First-principles data

crystal, symmetry, functional, result, measured
NaPuSn2Br8, P-1, r2SCAN+rVV10, electron effective mass mn* (density of states) 8.1 m₀; effective DOS Nc (T = 300 K) 5.7e+20 cm⁻³; energy of the next same-spin conduction band above the lowest conduction band 0.01 eV; energy separation to the opposite-spin conduction band minimum 1.48 eV; valence-band density-of-states effective mass 19 m₀; effective density of states for holes at room temperature 2.1e+21 cm⁻³, -
Ga3ZrI7, Cm, r2SCAN+rVV10, mean net atomic charge of Ga from Bader analysis 0.59 e; mean net atomic charge of Zr from Bader analysis 1.99 e; mean net atomic charge of I from Bader analysis -0.54 e, -
Ti2Mn2RhIrGa2, P-4m2, r2SCAN, Neel temperature 484 K; TMF 639 K; Weiss constant θ -809 K; total magnon bandwidth W_mag 105 meV; maximum magnon propagation speed 41 km/s, -
WSb2S, C2/m, r2SCAN, small-sphere absorption in water over the 400–700 nm range 11 μm²/μm³; small-sphere absorption in water over the 700–1350 nm range 3.4 μm²/μm³, -
CaS, P63/mmc, r2SCAN, computed direct band gap 3.25 eV, "CaS (phase not stated): smallest direct gap 5.34 eV (2 K, at X)"
BaCu3As2, C2/m, r2SCAN, "ħω_p (intraband, unscreened) 3.01 eV; minimum Drude plasma frequency over polarization directions 1.99 eV; first (lowest) plasmon energy 12.91 eV; solar absorptance at zero transmittance 59 %; visible light transmittance of a 10 nm film 36 %; hyperbolic bandwidth 0.00 eV", -
Pa8HfS17, C2/m, r2SCAN, atomic volume 22.8 Å^3/atom, -
Sr2CuF6, Cmce, r2SCAN shifted to the HSE06 gap, refractive index extrapolated to infinite wavelength 1.45; electronic dielectric constant 2.10; index of refraction at 589 nm 1.45; long-wavelength birefringence 0.013; Δn(589 nm) 0.014; Abbe number Vd 100, -
FeNF2, C2/m, r2SCAN+U+rVV10, average atomic basin volume of iron from Bader analysis 10.4 Å^3; average atomic basin volume of nitrogen from Bader analysis 17.4 Å^3; average atomic basin volume of fluorine from Bader analysis 14.8 Å^3, -
Tl3PbCu2F9, C2, r2SCAN+U, atomic volume 16.4 Å^3/atom, -
Rb3Tl3HgCl8, R-3m, r2SCAN+rVV10, minimum mercury–chlorine bond distance d_min 2.71 Å; minimum thallium–chlorine bond distance d_min 3.18 Å; minimum rubidium–chlorine bond distance d_min 3.21 Å, -
Rb2BiPuTe4, P2/m, r2SCAN+rVV10, electron effective mass along the b axis 3.0 m₀, -